Computed values

* Ba2TiNbO6 (Fm-3m), at 4 GPa: r²SCAN unit-cell edge length a 8.040 Å, mass per unit volume 6.535 g/cm^3, mean nearest-neighbour (NN) spacing 2.172 Å, distance from titanium to the closest atom in its first coordination shell 2.002 Å, longest Ti bond length in the first coordination shell 2.002 Å, relative change in volume ΔV/V0 -2.097 %
* Au2CdSiTe4 (I-42m): PBEsol bulk modulus B 55 GPa
* NbMoAl10 (P312): HSE06 enthalpy of formation -0.3 eV per atom
* Sr3In2O6 (I4/mmm): MS-B86bl effective mass of electrons 0.31 m₀